Simulation summary

We ran PBEsol on Nb4C3Hf [P63/mmc] (+1.5% biaxial strain in the (0001) plane) and found that its strain perpendicular to the (0001) plane is -0.960 %.
We ran r2SCAN+rVV10 on H2CoO2 [P-3m1] (+0.8% biaxial strain in the (0001) plane) and found that its strain perpendicular to the (0001) plane is -0.676 %.
When WSTe [P-6m2] (+2.4% biaxial strain in the (0001) plane) is calculated with PBE+D3(BJ), the strain perpendicular to the (0001) plane is -0.874 %.
We ran PBE+D3(BJ) on In2Zn3S6 [P3m1] (+1.2% (0001) biaxial strain) and found that its strain perpendicular to the (0001) plane is -1.008 %.
We ran PBE+D3(BJ) on 3R-tungsten(IV) sulfide [R3m] (-3% (0001) biaxial strain) and found that its strain perpendicular to the (0001) plane is 1.534 %.
We ran rev-vdW-DF2 on Ge2SbAsTe5 [P3m1] (-1.5% biaxial strain in the (0001) plane) and found that its strain perpendicular to the (0001) plane is 1.567 %.
When PtMo2TiS8 [P3m1] (-1% (0001) biaxial strain) is calculated with PBE+D3(BJ), the strain perpendicular to the (0001) plane is 0.508 %.
We ran rev-vdW-DF2 on Ge2SbGaTe5 [P3m1] (+0.8% (0001) biaxial strain) and found that its strain perpendicular to the (0001) plane is -0.924 %.
We ran PBEsol on ZnNi2La [P63/mmc] (-1.2% (0001) biaxial strain) and found that its strain perpendicular to the (0001) plane is 1.205 %.
We ran PBEsol on Ni3Pd3GeSi2 [P-6] (+0.8% (0001) biaxial strain) and found that its strain perpendicular to the (0001) plane is -1.145 %.
We ran PBEsol on MoZrCN [P-3m1] (-3% (0001) biaxial strain) and found that its strain perpendicular to the (0001) plane is 2.322 %.
We ran PBEsol on AlGa2N3 [P3m1] (+1.5% (0001) biaxial strain) and found that its strain perpendicular to the (0001) plane is -0.766 %.
We ran PBE on LaNdO3 [P3m1] (-0.5% biaxial strain in the (0001) plane) and found that its strain perpendicular to the (0001) plane is 0.564 %.
We ran PBE+D3(BJ) on Ga4SeS3 [P3m1] (-0.8% (0001) biaxial strain) and found that its strain perpendicular to the (0001) plane is 0.407 %.
We ran LDA on Y3C2Br [P-3m1] (-0.75% (0001) biaxial strain) and found that its strain perpendicular to the (0001) plane is 0.454 %.
We ran r2SCAN on AlTi6SiC4 [P-6m2] (+1% (0001) biaxial strain) and found that its strain perpendicular to the (0001) plane is -0.488 %.
We ran PBE+D3(BJ) on 2H-stannic sulfide (+2% (0001) biaxial strain) and found that its strain perpendicular to the (0001) plane is -1.962 %.
When Zn4MgS5 [R3m] (+3% (0001) biaxial strain) is calculated with LDA, the strain perpendicular to the (0001) plane is -1.987 %.
We ran PBE on SnSiGe2 [P3m1] (-1% (0001) biaxial strain) and found that its strain perpendicular to the (0001) plane is 0.365 %.
When AlGa2As3 [P3m1] (-1.5% (0001) biaxial strain) is calculated with PBEsol, the strain perpendicular to the (0001) plane is 0.790 %.
We ran PBE on Nb3TaC2N2 [R-3m] (+1.6% (0001) biaxial strain) and found that its strain perpendicular to the (0001) plane is -1.372 %.
We ran PBE on RuCr2PdP4 [P-3m1] (+2.4% (0001) biaxial strain) and found that its strain perpendicular to the (0001) plane is -2.094 %.
When Zn3Hg3Mg2S8 [P3m1] (-1% (0001) biaxial strain) is calculated with PBE, the strain perpendicular to the (0001) plane is 0.758 %.
When InMo3Se3 [P63/m] (-2% (0001) biaxial strain) is calculated with PBEsol, the strain perpendicular to the (0001) plane is 0.494 %.
We ran PBEsol on alpha-Ga2O3 [R-3c] (-1.6% biaxial strain in the (0001) plane) and found that its strain perpendicular to the (0001) plane is 1.239 %.
When AlScY2O6 [P-6m2] (-0.5% (0001) biaxial strain) is calculated with PBEsol, the strain perpendicular to the (0001) plane is 0.503 %.
We ran PBEsol on AlGa3AsSb3 [R3m] (-1.5% (0001) biaxial strain) and found that its strain perpendicular to the (0001) plane is 0.758 %.
When YAuO2 [P63/mmc] (+1.5% biaxial strain in the (0001) plane) is calculated with PBE, the strain perpendicular to the (0001) plane is -0.978 %.
We ran PBEsol on InScN2 [R-3m] (+1% (0001) biaxial strain) and found that its strain perpendicular to the (0001) plane is -0.531 %.
We ran PBE on Al10WNb [P312] (+1.5% (0001) biaxial strain) and found that its strain perpendicular to the (0001) plane is -0.811 %.
We ran PBE on GaAlP2 [P3m1] (-1% (0001) biaxial strain) and found that its strain perpendicular to the (0001) plane is 0.440 %.
We ran r2SCAN on Mo5W2N7 [P-6m2] (+1% (0001) biaxial strain) and found that its strain perpendicular to the (0001) plane is -0.640 %.